Computed values

With r²SCAN, we obtain for Ba3CuGa4 (space group Pmmn, No. 59) an intraband plasma frequency of 2.02 eV, a Fermi velocity vF (rms) of 3.38 ×10⁵ m/s, an interconnect figure of merit ρλ of 47.0 ×10⁻¹⁶ Ω m², a minimum plasma frequency of 0.89 eV, a ħω_p (max) of 3.07 eV and a product of bulk resistivity and mean free path (ρ0λ) along the optimal axis of 23.2 ×10⁻¹⁶ Ω m².
With r²SCAN, we obtain for BaRhPtIn2 (space group P4/nmm) an intraband plasma frequency of 3.75 eV, a Fermi velocity vF (rms) of 5.34 ×10⁵ m/s, an interconnect figure of merit ρλ of 19.6 ×10⁻¹⁶ Ω m², a minimum plasma frequency of 2.78 eV, a ħω_p (max) of 4.15 eV and a product of bulk resistivity and mean free path (ρ0λ) along the optimal axis of 15.9 ×10⁻¹⁶ Ω m².
With r²SCAN, we obtain for Ni2Zn3 (space group R-3m) an intraband plasma frequency of 5.55 eV, a Fermi velocity vF (rms) of 6.90 ×10⁵ m/s, an interconnect figure of merit ρλ of 11.4 ×10⁻¹⁶ Ω m², a minimum plasma frequency of 4.40 eV, a ħω_p (max) of 6.04 eV and a product of bulk resistivity and mean free path (ρ0λ) along the optimal axis of 9.93 ×10⁻¹⁶ Ω m².
Calculations on Ba3InGaGe2 (space group Imm2) with r²SCAN yield an intraband plasma frequency of 2.14 eV, a Fermi velocity vF (rms) of 3.88 ×10⁵ m/s, an interconnect figure of merit ρλ of 43.9 ×10⁻¹⁶ Ω m², a minimum plasma frequency of 0.70 eV, a ħω_p (max) of 2.96 eV and a product of bulk resistivity and mean free path (ρ0λ) along the optimal axis of 24.0 ×10⁻¹⁶ Ω m².